When Cs2Ag3I7 (Pm, #6) is calculated with r²SCAN+rVV10, the computed Kane energy of the transition across the least direct gap is 0.01 eV. We ran r²SCAN+rVV10 on CsSn2SbS4 (R-3m, #166) and found that its formation energy is -0.6 eV per atom. When Ru2CuSb (Fm-3m, #225) is calculated with r²SCAN+rVV10, the magnetic moment is 0.0 μB per atom. When MoTcRh2 (P4/mmm) is calculated with r2SCAN, the magnetic moment is 0.1 μB per atom. When Ge3TeI2Br2 (C2, #5) is calculated with r²SCAN+rVV10, the computed band gap is 1.5 eV. We ran isotropic Eliashberg theory in PBEsol on fluorite-type RhH2 and found that its superconducting temperature by isotropic Eliashberg theory is 0.0 K. We ran r²SCAN+rVV10 on Cs2NaSbSe4 (I-42m, #121) and found that its formation energy is -1.0 eV per atom. We ran r2SCAN on LaAsO4 (I41/a) and found that its density-of-states mass of the electrons is 1.13 mₑ, its electron mass in the lightest direction is 1.09 mₑ, its electron mass in the heaviest direction is 1.25 mₑ, its electrons' distance to the next band at their edge is 0.67 eV, its density-of-states mass of the holes is 11.77 mₑ and its hole mass in the lightest direction is 6.16 mₑ. When Co3Cu2Be2Al2 (I4mm, #107) is calculated with phonons alone in PBEsol, at 300 K, the mean free path of electrons at 300 K is 24.9 nm. We ran HSE06 on α-Bi2O2(SeO3) (Aem2) and found that its magnetic moment is 0.0 μB per atom. We ran r2SCAN on D03 Cu3Sb and found that its width of the hyperbolic range of photon energy is 0.00 eV, its chroma C* is 1, its lightness L* is 86, its redness a* is -1, its yellowness b* is -1 and its least plasma energy over polarisations is 4.77 eV. When Ba3WO5Cl2 (Amm2, #38) is calculated with r²SCAN+rVV10, the formation energy is -3.0 eV per atom. We ran r²SCAN+rVV10 on ordered In0.25Ga0.75As0.25P0.75 (Cm, #8) and found that its density-of-states mass of the electrons is 0.14 mₑ, its electron mass in the lightest direction is 0.12 mₑ, its electron mass in the heaviest direction is 0.24 mₑ, its electrons' distance to the next band at their edge is 0.50 eV, its density-of-states mass of the holes is 0.58 mₑ and its hole mass in the lightest direction is 0.13 mₑ. When CsPbPS4 (Pnma) is calculated with r²SCAN+rVV10, the computed band gap is 2.7 eV. When CsTlPo4 (P4/mmm, #123) is calculated with PBE, the density is 7.17 g/cm³, the cohesive energy is 2.38 eV/atom and the states at Fermi level is 0.42 per eV per atom. We ran r2SCAN on ordered Hf0.25Zr0.75 (P-6m2, #187) (without spin polarization) and found that its formation energy is 0.1 eV per atom.